Simulation summary

tetragonal BaCu<sub>2</sub>Sr (No. 123), on the lattice of BaSrZn2 by rMS-RPBEl => density of states within about 0.2 eV of the Fermi level 0.919 states/eV per atom, mean Fermi velocity 4.149 10⁵ m/s
hexagonal CdYZn<sub>4</sub> (No. 191), on the lattice of MgYZn4 by HISS => density of states within about 0.2 eV of the Fermi level 0.373 states/eV per atom
rhombohedral AgAu (No. 166) by r²SCAN => density of states within about 0.2 eV of the Fermi level 0.263 states/eV per atom, mean Fermi velocity 14.07 10⁵ m/s, shear modulus (Hill average) 26.93 GPa, Young's modulus (Hill average) 75.51 GPa, Poisson's ratio (Hill average) 0.402, longitudinal speed of sound in a polycrystal 3.364 km/s
tetragonal HfInZr (No. 129) by LDA => density of states within about 0.2 eV of the Fermi level 0.933 states/eV per atom
Rh2In3 (P-3m1), at 4 GPa by GGA-PBEsol => density of states within about 0.2 eV of the Fermi level 0.624 states/eV per atom
orthorhombic CGeSi<sub>2</sub> (No. 25), -2.25% uniaxial strain along [010] by GGA-PBEsol => density of states within about 0.2 eV of the Fermi level 0.123 states/eV per atom, Drude plasma energy (mean over directions) 1.994 eV, resistivity times mean free path, ρλ (mean over directions) 58.63 10⁻¹⁶ Ω m²
orthorhombic CuVZr (No. 74) by SCAN (remark: doubtful: a missing or small moment may come from starting with too little spin, or none) => density of states within about 0.2 eV of the Fermi level 1.463 states/eV per atom
tetragonal RhV<sub>8</sub> (No. 139), -1.2% uniaxial strain along [001] by HSE06 => density of states within about 0.2 eV of the Fermi level 0.868 states/eV per atom, energy relative to the unstrained cell 1.795 meV/atom, uniaxial stress, positive in tension -2.688 GPa
orthorhombic CoW (No. 51), +0.75% biaxial strain in the (001) plane by HSE06 => density of states within about 0.2 eV of the Fermi level 0.631 states/eV per atom, mean Fermi velocity 5.059 10⁵ m/s, energy relative to the unstrained cell 2.948 meV/atom, mean in-plane stress, positive in tension 4.639 GPa
tetragonal Ba<sub>4</sub>CuZn (No. 123) by r²SCAN => density of states within about 0.2 eV of the Fermi level 1.093 states/eV per atom
trigonal PtSe<sub>3</sub>TeZr (No. 156) by LDA => density of states within about 0.2 eV of the Fermi level 0.232 states/eV per atom
TiPtS2Se2 (P-3m1), at 6 GPa by LDA => density of states within about 0.2 eV of the Fermi level 0.257 states/eV per atom
trigonal AuBiSn (No. 156) by WC => density of states within about 0.2 eV of the Fermi level 0.464 states/eV per atom, mean Fermi velocity 10.75 10⁵ m/s
fcc Cu by GGA-PBEsol => density of states within about 0.2 eV of the Fermi level 0.298 states/eV per atom, mean Fermi velocity 10.87 10⁵ m/s, Drude plasma energy (mean over directions) 9.086 eV, resistivity times mean free path, ρλ (mean over directions) 6.515 10⁻¹⁶ Ω m² [experimental value: plasma energy = 8.88 eV (Drude fit to measured dielectric function)]
trigonal CaIrO<sub>6</sub>Pt (No. 149) by GGA-PBEsol => density of states within about 0.2 eV of the Fermi level 0.270 states/eV per atom, spin polarisation near the Fermi level -7.11 %, largest spin moment on one atom 1.031 μB
Zr2GaN (P63/mmc), on the lattice of Ti2GaN by r²SCAN => density of states within about 0.2 eV of the Fermi level 0.252 states/eV per atom
C49 Si<sub>2</sub>Ti by MS0 => density of states within about 0.2 eV of the Fermi level 0.242 states/eV per atom
hexagonal Sc<sub>2</sub>Si (No. 189) by TPSS => density of states within about 0.2 eV of the Fermi level 1.268 states/eV per atom
monoclinic Au<sub>2</sub>BiIn (No. 6), at 8 GPa by AM05 => density of states within about 0.2 eV of the Fermi level 0.359 states/eV per atom, mean Fermi velocity 10.07 10⁵ m/s
HgCd2Sn2Te5 (Imm2) by GGA-PBEsol (remark: doubtful) => density of states within about 0.2 eV of the Fermi level 0.276 states/eV per atom
tetragonal CGe<sub>3</sub>Si<sub>2</sub> (No. 119) by LDA => density of states within about 0.2 eV of the Fermi level 0.039 states/eV per atom
SrCa2Zn (P4/mmm) by LDA => density of states within about 0.2 eV of the Fermi level 0.940 states/eV per atom, mean Fermi velocity 3.324 10⁵ m/s
tetragonal Ge<sub>2</sub>Nb<sub>2</sub>TaTi (No. 99) by GGA-PBEsol => density of states within about 0.2 eV of the Fermi level 0.508 states/eV per atom
cubic Ba<sub>2</sub>NbO<sub>6</sub>Ti (No. 225), at 4 GPa by GGA-PBEsol => density of states within about 0.2 eV of the Fermi level 0.201 states/eV per atom